DFT results

compound, space group, case, method, remark, surface energy γ [J/m2], expt.
ordered Mg₀.₅Zn₀.₅O(010) slab, Cm, 6.6 Å film, optB88-vdW, doubtful: it includes the strain energy of another functional's geometry, 1.5, -
B20 RuGe, P213, "(001) surface, 12.0 Å film", DFT (PBE), -, 1.6, -
α-cristobalite silica(001) slab, P4₃2₁2, 7.0 Å film, DFT (PBEsol), -, 2.0, SiO2 (phase not stated): mean surface energy 0.287 J/m²
hafnium oxysulfide (HfOS), P2₁3, "(001) face, 8.5 Å film", PW91, doubtful: it includes the strain energy of another functional's geometry, 1.5, -
AlGaInAs₃(101̄0) slab, P6₃mc, 7.1 Å film, DFT (PBEsol), -, 0.5, -
FeCo(010) slab, Cmmm, 6.0 Å film, PET-OMat-S (machine-learned potential), -, 2.3, -
Li4CaN2, I41/amd, "(110) surface, 4.0 Å film", MACE-MPA-0+D3(BJ) (machine-learned potential), -, 1.9, -
BaSrCa8, P4/m, "(110) surface, 12.4 Å film", DFT-LDA, doubtful: it includes the strain energy of another functional's geometry, 0.8, -